DFT results

We ran VASP (PBEsol with hybrid band edges) on ZnSe with As impurities at 10^17 cm⁻³, grown at 800 °C under conditions corresponding to 0.5 on a scale from anion-poor (0) to anion-rich (1) (remark: in holes, at the solubility limit) and found that its log10 of the doping limit in cm⁻³ is 10.85.
When the (201) surface plane of tetragonal Al₂Ge₂Ra (No. 129) is calculated with r2SCAN meta-GGA, the γ_surf is 0.6 J/m².
We ran DFT (PBE) on the (0001) surface plane of rhombohedral Au₁₁Ba₅Cs₂Sn₂ (No. 166) and found that its γ_surf is 0.4 J/m².
We ran VASP (PBEsol with hybrid band edges) on cadmium-doped InAs containing 47 mol% GaAs, with a dopant concentration of 10^18.5 cm⁻³, after growth in 10^−1 bar of hydrogen at 600 °C and anion share 0.6 followed by annealing at 400 °C (remark: in holes, at the solubility limit) and found that its log10 of the doping limit in cm⁻³ is 18.67.
When tetragonal BaScSi (No. 129) is calculated with r2SCAN+rVV10, the net spin moment is 0.3 μB per atom.
When tetragonal AsSb₃U₂ (No. 115) is calculated with r2SCAN meta-GGA, the cell volume per atom is 26 Å3/atom.
We ran HSE06 hybrid DFT on orthorhombic RaSSe (No. 69) and found that its calculated bandgap energy is 2.0 eV.
When Ag(100)|MgO|MgO|NiO at −0.4% strain is calculated with PBE+U, the work function Φ is 3.63 eV, the ordering energy E_ord is 64.8 meV, the thin-film stress is -2.37 N/m and the work of separation per unit area is 0.377 J/m².
We ran r2SCAN meta-GGA on trigonal CF₂Ho₂ (No. 164) and found that its heat of formation is -2.7 eV/atom.
We ran VASP (PBE, k-mesh) on the [VV]⁰ point defect in the 3C polytype of SiC at (+2, +2, +2) percent strain and found that its ZPL position is 0.8570 eV, its Huang–Rhys parameter S is 0.863 and its permanent dipole moment change Δμz is -1.35 D.
When Pr2Ir6B4H (Amm2) (no spin) is calculated with r2SCAN meta-GGA, the heat of formation is -0.6 eV/atom.
We ran r2SCAN meta-GGA on the (0001) surface plane of rhombohedral H₅La₅NaS₄ (No. 160) and found that its γ_surf is 0.5 J/m².
We ran DFT (PBEsol) on Si(111) with mixed Br/Cl/NC termination (1/3 ML each) under +1% strain (remark: counted from the hydrogen-terminated face) and found that its surface stress increment is -0.213 N/m.
When trigonal STeTi (No. 156) is calculated with r2SCAN+rVV10, the heat of formation is -1.2 eV/atom.
When monoclinic AuCl₆In (No. 5) (without spin polarization) is calculated with r2SCAN+rVV10, the density ρ is 4.07 g/cm3 and the energy of cohesion is 2.71 eV/atom.
When CuGaSe2, doped with 10^19 cm⁻³ Be, grown at 880 °C with anion share 0.62 and copper share 1 is calculated with our DFT code (r2SCAN) (remark: in holes, at the solubility limit), the log10 of the doping limit in cm⁻³ is 21.01.